Calculated properties

Calculations on the gas-phase dissociative ionization e⁻ + MoF5(SMe) → MoF4(SMe)⁺ + F + 2 e⁻ with PBE0-D3(BJ)//ωB97X-D3(BJ) (remark: not checked against measurements) yield a thermodynamic threshold (T = 0 K) of 12.22 eV.

Calculations on the ionizing electron–molecule collision e + La(NH2) → NH2 + La⁺ + 2e in the gas phase with B2GP-PLYP-D3(BJ)//ωB97X-D3(BJ) (remark: not checked against measurements; an atom's spin-orbit lowering may be too small) yield a thermodynamic threshold (T = 0 K) of 9.68 eV.